DFT results

HSE06 predicts that V_O–H complex near the a-Al2O3/a-InGaZnO4 interface (0.7 Å into the amorphous InGaZnO4 from interface 2) (remark: one site in one model; one charge is only metastable; the glass itself may hold the carrier; the passivant doesn't stay bonded at the defect; an unsure charge correction; this method missed its lab check) has an E_t − E_v (+3/+1), a-InGaZnO4 of 2.80 eV.
one-shot HSE06 on r2SCAN+rVV10 orbitals and geometries predicts that the 4-cation-layer free-standing (100) slab of α-PbO2-structured TiO2 (Pbcn) (indexed on a 4.5 × 5.5 × 4.9 Å cell, bare) (remark: not checked against measurements; one-shot gaps come out too wide in this compound; the k-mesh can miss a band edge) has a mean electron affinity χ of the two faces, referenced to the bulk conduction band minimum of 4.27 eV.
transition-state theory on HSE06//r2SCAN+rVV10 with r2SCAN+rVV10's prefactor gives N_1 on clean AlN(10-10) (remark: the same calculation in r2SCAN+rVV10 missed its lab check on barriers; assumes that the spin changes freely along the path) a surface-diffusion hop rate per path, lowest-barrier direction, 25 °C of 4.2e-18 s⁻¹, a surface-diffusion hop rate per path, lowest-barrier direction, 100 °C of 6.1e-12 s⁻¹, a surface-diffusion hop rate per path, lowest-barrier direction, 250 °C of 6.6e-05 s⁻¹ and a surface-diffusion hop rate per path, lowest-barrier direction, 400 °C of 0.54 s⁻¹.
PBEsol predicts that W at the Σ7 symmetric tilt grain boundary with [0001] tilt axis and (21-30) boundary plane in hcp Ru (one solute atom per 0.61 nm²) (remark: the same calculation in r2SCAN missed its lab check) has a solute segregation energy to the lowest-energy site from a substitutional site in bulk Ru (negative if bound) of -0.36 eV.